Calculated properties

With PBEsol, we obtain for carbon at the coincidence-lattice interface between Ru(0001) and the O-terminated (0001) face of α-quartz SiO2 (one solute atom per 0.82 nm², matched at 13:4 surface cells, rotated by 13.9°, SiO2 strained by -0.9% and -0.9%) (remark: the same calculation in r2SCAN missed its lab check; an idealized interface, with no sites tried inside the SiO2; the fracture surfaces are metastable; the bare oxygen-rich face may have a lower form) a Rice-Wang change in work of separation per solute atom, solute on the Ru fracture surface (negative if embrittling) of -0.22 eV.
With PBEsol, we obtain for Ni at the Σ13 (31-40) symmetric tilt grain boundary about [0001] in hcp Ru (one solute atom per 0.83 nm²) (remark: only its sign in r2SCAN was checked against measurements) a solute-induced change in the work of separation per solute atom in the Rice-Wang model, solute staying where cleavage leaves it (negative = embrittling) of -0.10 eV.
With PBEsol, we obtain for Mn-for-Ni substitution at the Si-terminated NiSi2(111) ∥ Ti-terminated TiN(111) CSL interface (one solute atom per 0.88 nm², matched at 7:12 surface cells, rotated by 10.9°, TiN strained by -2.8% and -2.8%) (remark: the same calculation in r2SCAN missed its lab check; an idealized interface, with no sites tried inside the TiN; the conductor would break within itself first) a Δ(2γ_int) per solute atom in the Rice-Wang model, solute on the TiN fracture surface (negative = embrittling) of 3.49 eV.
With r2SCAN, we obtain for F at the coincidence boundary between Cu (111) and 3C-SiC (-1-1-1) terminated by C (one solute atom per 0.72 nm², matched at 13:9 surface cells, rotated by 13.9°, SiC strained by -1.4% and -1.4%) (remark: this method missed its lab check; an idealized interface, with no sites tried inside the SiC; includes a transfer of charge that parted faces wouldn't have) a Δ(2γ_int) per solute atom in the Rice-Wang model, solute on the SiC fracture surface (negative = embrittling) of -1.88 eV and a change in work of separation per unit area, solute on the SiC fracture surface of -0.42 J/m².
Calculations on Ti segregated to the coincidence interface between Rh(111) and N-terminated wurtzite AlN(000-1) (one solute atom per 0.75 nm², matched at 4:3 surface cells, rotated by 30°, AlN strained by -0.1% and -0.1%) with PBEsol (remark: the same calculation in r2SCAN missed its lab check; an idealized interface, with no sites tried inside the AlN) yield a Rice-Wang change in work of separation per solute atom, solute on the Rh fracture surface (negative if embrittling) of 0.70 eV.
Calculations on Sn substituting for Rh at the Σ5 (310)[001] symmetric tilt grain boundary in CsCl-type RhAl (one solute atom per 0.84 nm²) with r2SCAN (remark: not checked against measurements) yield a Rice-Wang change in work of separation per solute atom, solute at its most stable site on either fracture surface (negative if embrittling) of -2.97 eV, a change in work of separation per area, solute in the most favourable surface site on either side of the fracture of -0.57 J/m² and a ΔE_seg,surf vs substitutional site in bulk RhAl, most stable site on either fracture surface, negative if bound of -5.93 eV.
With PBEsol, we obtain for Ni at the coincidence interface of Rh(111) with Si-terminated 3C-SiC(111) (one solute atom per 0.75 nm², matched at 4:3 surface cells, rotated by 30°, SiC strained by 0.7% and 0.7%) (remark: the same calculation in r2SCAN missed its lab check; an idealized interface, with no sites tried inside the SiC; the conductor would break within itself first) a Rice-Wang change in work of separation per solute atom, solute on the Rh fracture surface (negative if embrittling) of 0.03 eV.
Calculations on S at the coincidence boundary between Ru (0001) and 3C-SiC (111) terminated by Si (one solute atom per 0.76 nm², matched at 4:3 surface cells, rotated by 30°, SiC strained by 1.4% and 1.4%) with RPBE (remark: the same calculation in r2SCAN missed its lab check; an idealized interface, with no sites tried inside the SiC) yield a Rice-Wang change in work of separation per solute atom, solute on the Ru fracture surface (negative if embrittling) of -3.39 eV.
Calculations on Si_Ta at the (11-21) twin boundary of WC-type TaN (one solute atom per 0.66 nm²) with PBEsol (remark: not checked against measurements) yield a Rice-Wang change in work of separation per solute atom, solute at its most stable site on either fracture surface (negative if embrittling) of -2.40 eV.
Calculations on interstitial B at the RuAl(110)/O-terminated α-quartz SiO2(0001) interface (one solute atom per 1.26 nm², matched at 10:6 surface cells, rotated by 0°, SiO2 strained by 1.1% and -1%) with r2SCAN (remark: this method missed its lab check; an idealized interface, with no sites tried inside the SiO2; the partner has distorted; the fracture surfaces are metastable; a lower, rearranged form isn't counted; may not be fully relaxed; the host has moments that may be an artifact; the interface was relaxed in a higher electronic state; on the faces it's nearly two separate defects; the conductor would break within itself first; the bare oxygen-rich face may have a lower form) yield a Δ(2γ_int) per solute atom in the Rice-Wang model, solute on the RuAl fracture surface (negative = embrittling) of -0.56 eV and a change in work of separation per unit area, solute on the RuAl fracture surface of -0.07 J/m².
With PBEsol, we obtain for substitutional C on the Si site at the Si-terminated NiSi2(111)/Ta-terminated WC-type TaN(0001) coincidence interface (one solute atom per 0.88 nm², matched at 7:12 surface cells, rotated by 10.9°, TaN strained by -1% and -1%) (remark: the same calculation in r2SCAN missed its lab check; an idealized interface, with no sites tried inside the TaN; the conductor would break within itself first) a Δ(2γ_int) per solute atom in the Rice-Wang model, solute on the TaN fracture surface (negative = embrittling) of -0.73 eV.
With r2SCAN, we obtain for Br solute at the Σ3 (111)[1-10] STGB in fcc Cu (one solute atom per 0.66 nm²) (remark: only its sign was checked against measurements) a Rice-Wang change in work of separation per solute atom, solute at its most stable site on either fracture surface (negative if embrittling) of -4.24 eV and a change in work of separation per area, solute in the most favourable surface site on either side of the fracture of -1.02 J/m².
With RPBE, we obtain for Ag at the Σ5 (210)[001] symmetric tilt grain boundary in bcc W (one solute atom per 0.90 nm²) (remark: only its sign in r2SCAN was checked against measurements) a solute-induced change in the work of separation per solute atom in the Rice-Wang model, solute staying where cleavage leaves it (negative = embrittling) of -0.50 eV.
Calculations on interstitial B at the coincidence interface of C54 TiSi2(001) with N-terminated wurtzite AlN(000-1) (one solute atom per 0.79 nm², matched at 4:9 surface cells, rotated by 0.1°, AlN strained by 2.5% and 1.9%, with a the shortest axis and c the longest) with r2SCAN (remark: this method missed its lab check; an idealized interface, with no sites tried inside the AlN; the fracture surfaces are metastable; may not be fully relaxed; the conductor would break within itself first) yield a Δ(2γ_int) per solute atom in the Rice-Wang model, solute on the TiSi2 fracture surface (negative = embrittling) of 0.87 eV and a change in work of separation per unit area, solute on the TiSi2 fracture surface of 0.18 J/m².
Calculations on N solute atom at the [001] symmetric tilt Σ5 (210) grain boundary in face-centred cubic Ag (one solute atom per 0.75 nm²) with r2SCAN (remark: only its sign was checked against measurements) yield a Rice-Wang change in work of separation per solute atom, solute at its most stable site on either fracture surface (negative if embrittling) of -0.11 eV and a change in work of separation per area, solute in the most favourable surface site on either side of the fracture of -0.02 J/m².
With r2SCAN, we obtain for RuAl (CsCl prototype), Σ3 (111)[1-10] symmetric tilt grain boundary, Sn on Al site (one solute atom per 0.62 nm²) (remark: not checked against measurements; the fracture surfaces are metastable) a Rice-Wang change in work of separation per solute atom, solute at its most stable site on either fracture surface (negative if embrittling) of -1.32 eV, a change in work of separation per area, solute in the most favourable surface site on either side of the fracture of -0.34 J/m² and a ΔE_seg,surf vs substitutional site in bulk RuAl, most stable site on either fracture surface, negative if bound of -1.61 eV.
With PBEsol, we obtain for P replacing Mo at the coincidence heterointerface of the tetragonal polymorph of MoSi2, (110) face, and the N-terminated (0001) face of WC-prototype TaN (one solute atom per 0.71 nm², matched at 4:9 surface cells, rotated by 0.1°, TaN strained by 2.8% and 2.5%) (remark: the same calculation in r2SCAN missed its lab check; an idealized interface, with no sites tried inside the TaN; the fracture surfaces are metastable) a Δ(2γ_int) per solute atom in the Rice-Wang model, solute on the MoSi2 fracture surface (negative = embrittling) of -2.69 eV.
Calculations on Sn at the W(001)/TiN(001) coincidence interface (one solute atom per 0.80 nm², matched at 8:9 surface cells, rotated by 45°, TiN strained by -0.2% and -0.2%) with r2SCAN (remark: this method missed its lab check; an idealized interface, with no sites tried inside the TiN) yield a Rice-Wang change in work of separation per solute atom, solute on the W fracture surface (negative if embrittling) of -2.46 eV and a ΔW_sep (solute on the W fracture surface) of -0.49 J/m².
With RPBE, we obtain for Mg on the Al sublattice at the Σ5 (310)[001] symmetric tilt GB of θ-phase CuAl2 (one solute atom per 0.91 nm²) (remark: not checked against measurements) a Rice-Wang change in work of separation per solute atom, solute at its most stable site on either fracture surface (negative if embrittling) of 0.06 eV.
With RPBE, we obtain for Cu substituting for Sc at the coincidence interface of Al3Sc(111) with N-terminated wurtzite AlN(000-1) (one solute atom per 1.16 nm², matched at 4:13 surface cells, rotated by 13.9°, AlN strained by 3.2% and 3.2%) (remark: the same calculation in r2SCAN missed its lab check; an idealized interface, with no sites tried inside the AlN; the conductor would break within itself first; the fracture surfaces are metastable) a Δ(2γ_int) per solute atom in the Rice-Wang model, solute on the Al3Sc fracture surface (negative = embrittling) of 0.06 eV.
With RPBE, we obtain for IrAl (CsCl prototype), Σ3 (111)[1-10] symmetric tilt grain boundary, Co on Al site (one solute atom per 0.62 nm²) (remark: not checked against measurements; the fracture surfaces are metastable) a solute-induced change in the work of separation per solute atom in the Rice-Wang model, solute staying where cleavage leaves it (negative = embrittling) of 0.36 eV.
Calculations on Mg substituting for Co at the coincidence interface of Si-terminated CoSi2(111) with N-terminated WC-type TaN(0001) (one solute atom per 0.86 nm², matched at 7:12 surface cells, rotated by 10.9°, TaN strained by -2.2% and -2.2%) with RPBE (remark: the same calculation in r2SCAN missed its lab check; an idealized interface, with no sites tried inside the TaN; may depend strongly on the coverage; a lower structure may exist; the clean interface may be only metastable; the conductor would break within itself first; the fracture surfaces are metastable) yield a Δ(2γ_int) per solute atom in the Rice-Wang model, solute on the CoSi2 fracture surface (negative = embrittling) of 0.67 eV.
Calculations on Fe solute atom at a CSL interface of Cu(111) and Ru(0001) (one solute atom per 0.72 nm², matched at 13:12 surface cells, rotated by 16.1°, Ru strained by -2.7% and -2.7%) with PBEsol (remark: the same calculation in r2SCAN missed its lab check; an idealized interface, with no sites tried inside the Ru; the conductor would break within itself first) yield a Rice-Wang change in work of separation per solute atom, solute on the Cu fracture surface (negative if embrittling) of 0.38 eV.
Calculations on Zn solute at the Σ3 (112)[1-10] STGB in fcc Ir (one solute atom per 0.72 nm²) with RPBE (remark: only its sign in r2SCAN was checked against measurements) yield a Rice-Wang change in work of separation per solute atom, solute at its most stable site on either fracture surface (negative if embrittling) of -1.08 eV.